Computed values

- BiSbI6 (R-3): r2SCAN+D3(BJ) (remark: doubtful: it includes the strain energy of another functional's geometry) energy of mixing ΔE_mix (reference states: BiI3 and SbI3, both in space group R-3) 0.568 meV atom⁻¹